At the DFT-PBEsol level, HfZrTi6Mn4 in I4/mmm (remark: doubtful: the average over energy may be far from the value at the Fermi level itself, and can even change the other way) shows a density of states within about 0.4 eV of the Fermi level of 1.225 states/eV per atom.

According to MVS, RuMn in P4/mmm, #123 has a density of states within about 0.4 eV of the Fermi level of 1.209 states/eV per atom and a largest spin moment on one atom of 3.131 μB.

According to DFT-r2SCAN, Ba4ZnAg2Al in Cm has a density of states within about 0.4 eV of the Fermi level of 0.890 states/eV per atom and an energy relative to the Pmm2 order with 50% unlike pairs of -0.683 meV/atom.

According to DFT-r2SCAN, In4Sn4BiSb3 in P3m1 has a density of states within about 0.4 eV of the Fermi level of 0.382 states/eV per atom.

At the revTPSS level, Ba<sub>2</sub>ScBiNb<sub>2</sub>O<sub>9</sub> in Cmmm, #65 shows a density of states within about 0.4 eV of the Fermi level of 0.381 states/eV per atom.

According to DFT-r2SCAN, Co<sub>5</sub>Si in Cmmm, #65 (no spin) has a density of states within about 0.4 eV of the Fermi level of 1.447 states/eV per atom.

According to DFT (LDA), Ga<sub>3</sub>Al<sub>3</sub>N<sub>5</sub>As in Pmm2, #25 has a density of states within about 0.4 eV of the Fermi level of 0.092 states/eV per atom.

According to vdW-DF3-opt2, niobium ditelluride in P6<sub>3</sub>/mmc, #194 has a density of states within about 0.4 eV of the Fermi level of 0.680 states/eV per atom.

According to rSCAN, Al<sub>2</sub>B<sub>4</sub>SbAs<sub>5</sub> in Cm, #8 has a density of states within about 0.4 eV of the Fermi level of 0.119 states/eV per atom.

According to TM, LuSe<sub>5</sub> in Cmcm, #63 (+3% biaxial strain in the (010) plane, other dimensions held) has a density of states within about 0.4 eV of the Fermi level of 0.586 states/eV per atom.

According to OFR2, Al<sub>3</sub>Ga<sub>4</sub>N<sub>4</sub>As<sub>3</sub> in Imm2, #44 has a density of states within about 0.4 eV of the Fermi level of 0.098 states/eV per atom.

According to DFT-r2SCAN, Cu<sub>3</sub>Ag<sub>6</sub>In<sub>2</sub> in C2/m, #12 has a density of states within about 0.4 eV of the Fermi level of 0.279 states/eV per atom.